Task: estimate the DFT-HSE06 result for a Ti_Sc center in Al7 N8 Sc1 (Cm) (atomically ordered alloy).
Answer: nearest-neighbour Ti–N distance, charge state +1 1.89 Å, magnitude of the Ti displacement from its lattice site for defect charge +1 0.02 Å, nearest-neighbour Ti–N distance, charge state 0 1.96 Å, magnitude of the Ti displacement from its lattice site for defect charge 0 0.05 Å, nearest-neighbour Ti–N distance, charge state -1 2.05 Å and magnitude of the Ti displacement from its lattice site for defect charge -1 0.18 Å

Q: What does DFT-HSE06 give for Ti on B's site in h-BN (P63/mmc)?
A: The nearest-neighbour Ti–N distance, charge state +1 is 1.80 Å, the magnitude of the Ti displacement from its lattice site for defect charge +1 is 0.96 Å, the nearest-neighbour Ti–N distance, charge state 0 is 1.88 Å, the magnitude of the Ti displacement from its lattice site for defect charge 0 is 1.13 Å, the nearest-neighbour Ti–N distance, charge state -1 is 1.93 Å and the magnitude of the Ti displacement from its lattice site for defect charge -1 is 1.26 Å.